First-principles data

## CaLi2SiSTe3 (Cm)
r²SCAN results
remark: without LO-TO splitting
highest optical phonon frequency at Γ: 497 cm^-1

## Ti3Al5 (Pmmm)
GGA-PBEsol results
remark: without LO-TO splitting
highest optical phonon frequency at Γ: 359 cm^-1